Calculated properties

Formula & Space group & Method & Calculated band gap [eV] \\
\hline
KLuZnTe$_{3}$ & Cmcm & r2SCAN+rVV10 & 1.66 \\
delta′-SrSiO$_{3}$ & - & HSE & 6.59 \\
melilite-type Ca$_{2}$Ga$_{2}$GeO$_{7}$ & - & HSE & 4.88 \\
diopside (CaMgSi$_{2}$O$_{6}$) & C2/c & HSE & 7.08 \\
Ba$_{7}$CrTi$_{20}$O$_{36}$ & P1 & r2SCAN+U & 0.35 \\
Li$_{5}$Mn$_{9}$TiO$_{20}$ & P1 & r2SCAN+U & 0.00 \\
Na$_{6}$CoF$_{8}$ & Fm$\bar{3}$m & HSE & 5.15 \\
ZnBeTe$_{2}$ & P$\bar{4}$m2 & DD-RSH-CAM with spin-orbit coupling & 2.59 \\
Mn$_{16}$Rh$_{15}$AgSi$_{16}$ & Cm & r²SCAN & 0.00 \\
NaSbI4 & P2/c & G0W0 with spin-orbit coupling & 2.98 \\
La$_{3}$Cu$_{3}$Sb$_{4}$ & I$\bar{4}$3d & evGW0 & 0.64 \\
Cu$_{2}$MgSiSe$_{3}$S & Cm & r2SCANh & 2.18 \\
SrGa$_{2}$(SeO$_{3}$)$_{4}$ & P$\bar{1}$ & HSE & 5.81 \\
AgMg$_{3}$O$_{4}$ & Pm$\bar{3}$m & r²SCAN & 0.00 \\
PbAc$_{2}$I$_{2}$ & P$\bar{3}$m1 & HSE & 0.67 \\
SrInGeH & P3m1 & HSE & 0.94 \\
Pd$_{2}$Se$_{3}$ & Pmmn & HSE & 0.89 \\
Zn(C$_{2}$H$_{7}$ON$_{4}$)(PO$_{4}$) & P2$_{1}$/c & HSE & 6.19 \\
Al$_{15}$Ge$_{16}$O$_{45}$(BO$_{3}$) & P3 & HSE & 4.93 \\
dimorphite (As4S3) & Pnma & an optimally tuned hybrid with spin-orbit coupling & 3.36 \\
orthorhombic Sr$_{2}$ScGaO$_{5}$ & - & HSE & 4.51 \\
ZrMo2O8 & P-3m1 & HSE & 4.62 \\
Bi$_{4}$GeSe$_{7}$ & P$\bar{3}$m1 & HSE & 0.86 \\
Rb$_{2}$(N$_{3}$)Br & P4/mbm & HSE & 5.22 \\